Calculated properties

Within binary-encounter-Bethe (BEB) theory on G0W0 levels//ωB97X-D3(BJ), gaseous MoF5(NH2) (name: amidopentafluoromolybdenum) (remark: not checked against measurements) is found to have a peak total electron-impact ionization cross section of 12.6 Å² and an electron energy at the peak of the ionization cross section of 109 eV. Within r2SCAN meta-GGA, Mo at the Cu(111)/3C-SiC(111) coincidence interface with Si-terminated SiC (interfacial solute density of one atom per 0.72 nm², 13:9 surface cells in coincidence at 13.9°, SiC side strained by -1.4% and -1.4%) (remark: not checked against measurements; an idealized interface, with no sites tried inside the SiC; the conductor would break within itself first; includes a transfer of charge that parted faces wouldn't have) is found to have a free-surface segregation energy from a substitutional site in bulk Cu (negative if bound) (solute on the SiC fracture surface) of -0.59 eV. Within r²SCAN+rVV10, a single fluorine atom on a pristine suspended single-layer 1H-WSe$_2$ membrane (at its landing site) is found to have a distance from the sheet's mid-plane of 3.42 Å, a Bader charge of F of -0.59 e, a magnetic moment in the PAW sphere of F of 0.27 μB, a shortest distance from the guest F to the sheet's Se of 2.03 Å, a largest displacement of an atom of the sheet of 0.03 Å and a net spin moment of 1 μB. The band of the Hf-O stretch of OH bonded to Hf (mixed with the motion of the slab's own bonds; one mode per cell) at the reacting site before the step O-H* + Ru(EtCp)(dmpd) → O-Ru(EtCp)* + Hdmpd (dmpd = 2,4-dimethylpentadienyl) on hydroxylated m-HfO$_2$($\bar{1}$11) with 2.3 terminal and 2.3 bridging OH groups per nm² (in-plane cell area of 1.3 nm²) was studied in r²SCAN+rVV10, where its mean length of the stretching bonds equals 2.037 Å and its Cartesian force constant between the bond's two atoms (along the bond) equals 12.6 eV/Å².